Simulation summary

Within r2SCAN, Sc2RuIr (Fm-3m) is found to have a density of states within about 0.2 eV of the Fermi level of 0.424 states/eV per atom, a mean Fermi velocity of 8.000 10⁵ m/s, a shear modulus (Hill average) of 79.01 GPa, a Young's modulus (Hill average) of 204.8 GPa, an elastic constant C11 of 293.9 GPa and an elastic constant C12 of 104.3 GPa.